HSE06 gives a substitutional Co dopant (Co_Si) in c-elemental silicon (charge 0, spin 1/2, about C3v symmetry, nucleus: Si with 4 Si at 2.35 to 2.38 Å, 3.81 Å from the atom with the most spin, mean of 6 alike) (remark: not fully relaxed; may be spin-contaminated; the isotropic part lacks core polarization) a weakest principal silicon-29 hyperfine coupling of -0.90 MHz, a middle principal silicon-29 HFC value by magnitude of -1.99 MHz and a largest-magnitude principal value of the ²⁹Si hyperfine tensor of 6.99 MHz.